Simulation summary

Crystal  Symmetry  Functional  Result
SrAg₃Au₂  P6/mmm, no. 191  r2SCAN  ⟨V_Bader⟩(Sr) 19.7 Å^3; ⟨V_Bader⟩(Ag) 20.8 Å^3; ⟨V_Bader⟩(Au) 23.4 Å^3
Ta₃NbS₈  R-3m, no. 166  r2SCAN+rVV10  ⟨V_Bader⟩(Ta) 12.1 Å^3; ⟨V_Bader⟩(Nb) 12.2 Å^3; ⟨V_Bader⟩(S) 23.9 Å^3
BaAgTeF  P4/nmm  r2SCAN+rVV10  ⟨V_Bader⟩(Ag) 21.5 Å^3; ⟨V_Bader⟩(Ba) 25.1 Å^3; ⟨V_Bader⟩(Te) 36.5 Å^3; ⟨V_Bader⟩(F) 14.8 Å^3
Ca₂Pd₂Sn  Immm, no. 71  r2SCAN  ⟨V_Bader⟩(Ca) 14.5 Å^3; ⟨V_Bader⟩(Pd) 27.0 Å^3; ⟨V_Bader⟩(Sn) 31.2 Å^3
V₃AuN  Cmmm, no. 65  r2SCAN  ⟨V_Bader⟩(V) 10.3 Å^3; ⟨V_Bader⟩(Au) 23.0 Å^3; ⟨V_Bader⟩(N) 9.7 Å^3
La₃RuCu  P-1, no. 2  r2SCAN  ⟨V_Bader⟩(La) 28.2 Å^3; ⟨V_Bader⟩(Ru) 28.5 Å^3; ⟨V_Bader⟩(Cu) 24.5 Å^3
V₁₂Au₃Si  Pmmm, no. 47  r2SCAN  ⟨V_Bader⟩(V) 11.6 Å^3; ⟨V_Bader⟩(Au) 22.5 Å^3; ⟨V_Bader⟩(Si) 18.3 Å^3
AgCuO₂  P6₃/mmc, no. 194  r2SCAN+U  ⟨V_Bader⟩(Ag) 17.4 Å^3; ⟨V_Bader⟩(Cu) 7.7 Å^3; ⟨V_Bader⟩(O) 10.9 Å^3